In2Al3As5 in Cm, neutral Al-on-As antisite (site 3 of 5), 30-atom cell by r2SCAN+D4 (remark: doubtful: the moment doesn't fit the electron count, so bands are partly filled on this k-mesh) -> calculated widest DOS gap near the Fermi level E$_F$ 0.802 eV, calculated gap between the highest occupied and lowest unoccupied levels 0.000 eV